Calculated properties

r2SCAN molecular dynamics run on initially bare Ge(100), with buckled dimers (p(2×2)), then modified (added F: 12.5 per nm²), recoil ejection of GeF from the surface, kick along the outward normal to the group GeF as a whole, which has 2 Ge-Ge and 2 Ge-F bonds to the surface and whose Ge lies 1.73 Å below the highest atom, 1.28 nm² cell at 0 K, one trajectory after a recoil of 5.754 eV finished: force pulling the GeF back (at 147.75 fs) = 0.39 eV/Å, force pulling the GeF back (at 177.17 fs) = 0.35 eV/Å